First-principles data

According to WC, ordered Hf₀.₂₅Zr₀.₇₅SeH₂ (R3m) has an enthalpy of mixing ΔH_mix from the R3m end members HfSeH₂ and ZrSeH₂ of -0.285 meV per atom.